Calculated properties

With rev-vdW-DF2, we obtain for 4-layer MoSe2 with AbA CaC BcB CbC stacking (sites lettered from the bottom, anions in capitals) (remark: not checked against measurements; sensitive to the choice of valence shells) a layer-layer binding energy per vdW interface of 22.73 meV/Å^2.